DFT results

crystal, space group, case, functional, remark, residual resistivity [μΩ cm]
nickel silicide (NiSi), No. 62, "anti-site disordering, direction-averaged, atomic motion neglected, long-range order 0.90, ordered limit 1, random limit 0", LDA + Kubo-Greenwood on PBEsol geometries, not checked against measurements, 58.6